DFT results

| formula | case | method | remark | outward kinetic energy left to the HfClO2 once it has escaped (estimated after a recoil of 22.37 eV) [eV] | outward kinetic energy left to the HfClO2 once it has escaped (estimated after a recoil of 26.56 eV) [eV] |
|---|---|---|---|---|---|
| (001) face of monoclinic HfO2, reconstructed while bare and then modified by replacing O with 2 Cl at 0.9 per nm² | recoil ejection of HfCl from the surface, 1.06 nm² cell, 0 K, initial velocity along the outward normal given to the whole HfCl unit, which is anchored by 4 Hf-O bonds and whose Hf sits 1.77 Å below the top atom | r²SCAN molecular dynamics | not checked against measurements | 2.11 | 5.74 |